Simulation summary

MoFe2 in Fd-3m, #227 | r2SCAN | lightness (L*) 83 | CIELAB a* -2 | CIE 1976 b* coordinate 1 | CIE 1976 a,b chroma 3
Mn2Ga2Si in P-3m1, #164 | r2SCAN | lightness (L*) 75 | CIELAB a* 1 | CIE 1976 b* coordinate 0.00 | CIE 1976 a,b chroma 2
Pt2B in Fddd, #70 | r2SCAN | lightness (L*) 80 | CIELAB a* 1 | CIE 1976 b* coordinate 8 | CIE 1976 a,b chroma 8
YSc5Rh6 in Cmmm, #65 | r2SCAN | lightness (L*) 73 | CIELAB a* 6 | CIE 1976 b* coordinate 21 | CIE 1976 a,b chroma 22
HgPt2Se3 in P-3m1, #164 | r2SCAN | lightness (L*) 75 | CIELAB a* -1 | CIE 1976 b* coordinate 3 | CIE 1976 a,b chroma 3
ScAgSb2 in P4/nmm, #129 | r2SCAN | lightness (L*) 78 | CIELAB a* 0.00 | CIE 1976 b* coordinate -1 | CIE 1976 a,b chroma 1
Hf2NbGe in P4/mmm, #123 | r2SCAN | lightness (L*) 76 | CIELAB a* 2 | CIE 1976 b* coordinate -1 | CIE 1976 a,b chroma 2
Ca3La3Au4 in Amm2, #38 | r2SCAN | lightness (L*) 84 | CIELAB a* -3 | CIE 1976 b* coordinate 8 | CIE 1976 a,b chroma 9